* Ru9Mo2Nb (P-3m1, #164): HSE06 electronic density of states near the Fermi level (within about 0.4 eV) 0.780 states/eV per atom, ω_max(Γ) of the simulation cell 229.5 cm-1, enthalpy of mixing ΔH_mix from the Pm-3m end members NbRu3 and MoRu3 -4.249 meV atom⁻¹
* L12 TiAl3 (Pm-3m): r2SCAN electronic density of states near the Fermi level (within about 0.4 eV) 0.527 states/eV per atom, Hill-averaged shear modulus GH 79.61 GPa, Hill Young's modulus EH 194.4 GPa, ω_max(Γ) of the simulation cell 362.1 cm-1, Poisson's ratio from the Hill-averaged bulk and shear moduli 0.221, polycrystalline P-wave velocity 8.018 km/s [observed: TiAl3 (I4/mmm): Poisson's ratio 0.18; TiAl3 (tI8, I4/mmm): shear modulus 93 GPa (polycrystal, average of single-crystal constants); TiAl3 (I4/mmm): Young's modulus 220 GPa (nanoindentation)]
* Pd3In (R-3m): optPBE-vdW electronic density of states near the Fermi level (within about 0.4 eV) 0.818 states/eV per atom, ω_max(Γ) of the simulation cell 186.2 cm-1
* V4Zr4SiGe3 (I4mm, #107): PBEsol electronic density of states near the Fermi level (within about 0.4 eV) 0.530 states/eV per atom, Hill-averaged shear modulus GH 72.73 GPa, Hill Young's modulus EH 189.9 GPa, C11 346.4 GPa, C12 43.27 GPa, C13 91.15 GPa
* Co2YGe2 (Fmmm, #69): MS-PBEl electronic density of states near the Fermi level (within about 0.4 eV) 0.536 states/eV per atom
* Ni3Pt6Nb2Sc (C2/m, #12): r2SCAN electronic density of states near the Fermi level (within about 0.4 eV) 0.749 states/eV per atom, ω_max(Γ) of the simulation cell 269.2 cm-1, enthalpy of mixing ΔH_mix from the P4/mmm end members ScPt2Ni and NbPt2Ni -51.48 meV atom⁻¹
* Ge7Si5C2 (R3m): optB88-vdW electronic density of states near the Fermi level (within about 0.4 eV) 0.095 states/eV per atom
* Cu3Mg3S4Te2 (P3m1, #156), P = 1 GPa: SCAN electronic density of states near the Fermi level (within about 0.4 eV) 0.558 states/eV per atom
* MoNb3 (C2/m, #12): LDA electronic density of states near the Fermi level (within about 0.4 eV) 1.001 states/eV per atom
* PbAl2Co2Si (Imma, #74), with the lattice vectors of Co2Al2SiGe: HISS electronic density of states near the Fermi level (within about 0.4 eV) 0.332 states/eV per atom
* HfVO4 (I41md): r2SCAN electronic density of states near the Fermi level (within about 0.4 eV) 0.244 states/eV per atom, spin polarization near the Fermi level 99.95 %, ω_max(Γ) of the simulation cell 809.3 cm-1, maximum spin magnetic moment on a single atom 0.900 μB
* Ag2SeS (Cm): r2SCAN electronic density of states near the Fermi level (within about 0.4 eV) 0.362 states/eV per atom, ω_max(Γ) of the simulation cell 268.2 cm-1, enthalpy of mixing ΔH_mix from the C2/m end members AgSe and AgS 0.981 meV atom⁻¹
* NbZrN2 (C2/m, #12): PBEsol electronic density of states near the Fermi level (within about 0.4 eV) 0.426 states/eV per atom
* SnGaMn (I4mm, #107), +0.5% equibiaxial strain in (001): mBEEF electronic density of states near the Fermi level (within about 0.4 eV) 0.546 states/eV per atom, maximum spin magnetic moment on a single atom 3.845 μB
* Sn3WS3Se5 (P3m1, #156): r2SCAN-L electronic density of states near the Fermi level (within about 0.4 eV) 0.224 states/eV per atom
* GaIn5S8 (I-4, #82), P = 8 GPa: r2SCAN electronic density of states near the Fermi level (within about 0.4 eV) 0.170 states/eV per atom
* Sn3TiS6Te2 (P3m1, #156), -4.5% axial strain in the [11-20] direction: vdW-DF-cx electronic density of states near the Fermi level (within about 0.4 eV) 0.314 states/eV per atom
* Ca4Ir2InGaN2 (I4/mmm): r2SCAN+SOC electronic density of states near the Fermi level (within about 0.4 eV) 0.444 states/eV per atom
* Zr4CO3 (Pm-3m, #221): MS2 electronic density of states near the Fermi level (within about 0.4 eV) 0.417 states/eV per atom
* GaAlLaCaSi2 (C2/m, #12): PBEsol electronic density of states near the Fermi level (within about 0.4 eV) 0.438 states/eV per atom, Hill-averaged shear modulus GH 50.78 GPa, Hill Young's modulus EH 122.0 GPa, ω_max(Γ) of the simulation cell 451.3 cm-1, enthalpy of mixing ΔH_mix from the P-3m1 end members CaLaAl2Si2 and CaLaGa2Si2 1.959 meV atom⁻¹, Poisson's ratio from the Hill-averaged bulk and shear moduli 0.201
* ZrSe (P4/nmm, #129): vdW-DF3-opt1 electronic density of states near the Fermi level (within about 0.4 eV) 0.609 states/eV per atom
* ZrHf5Mg3N3 (Cm, #8): PBEsol electronic density of states near the Fermi level (within about 0.4 eV) 0.558 states/eV per atom, Hill-averaged shear modulus GH 48.22 GPa, Hill Young's modulus EH 126.3 GPa, ω_max(Γ) of the simulation cell 540.9 cm-1, enthalpy of mixing ΔH_mix from the C2/m end members MgZr2N and MgHf2N -0.790 meV atom⁻¹, Poisson's ratio from the Hill-averaged bulk and shear moduli 0.310
* Al3CoFe5Si3 (Imm2, #44): TM electronic density of states near the Fermi level (within about 0.4 eV) 0.629 states/eV per atom
* Ga3In2Bi3Sb2 (C2): r2SCAN+SOC electronic density of states near the Fermi level (within about 0.4 eV) 0.072 states/eV per atom
* CdFrI3 (Pm-3m, #221): LDA+SOC electronic density of states near the Fermi level (within about 0.4 eV) 0.358 states/eV per atom, Hill-averaged shear modulus GH 11.82 GPa, Hill Young's modulus EH 30.95 GPa, C11 48.82 GPa, C12 16.24 GPa, C44 9.51 GPa
* MoTiTe4 (Pmmn, #59): r2SCAN electronic density of states near the Fermi level (within about 0.4 eV) 0.637 states/eV per atom
* Ca2YN2 (C2/m): r2SCAN electronic density of states near the Fermi level (within about 0.4 eV) 0.148 states/eV per atom, ω_max(Γ) of the simulation cell 545.5 cm-1
* Al9RhMo2 (P312, #149): AM05 electronic density of states near the Fermi level (within about 0.4 eV) 0.351 states/eV per atom
* Rh2RuCuHf8 (I4/mmm, #139): r2SCAN+SOC electronic density of states near the Fermi level (within about 0.4 eV) 0.705 states/eV per atom
* BiSc4As2Te (Cmmm, #65): MS1 electronic density of states near the Fermi level (within about 0.4 eV) 0.299 states/eV per atom, enthalpy of mixing ΔH_mix from the Cmmm end members Sc4Bi3Te and Sc4As3Te 83.91 meV atom⁻¹
* In5Si (P2/m): HSE06 electronic density of states near the Fermi level (within about 0.4 eV) 0.431 states/eV per atom
* Pd2Ta (C2/m, #12): revTPSS electronic density of states near the Fermi level (within about 0.4 eV) 0.592 states/eV per atom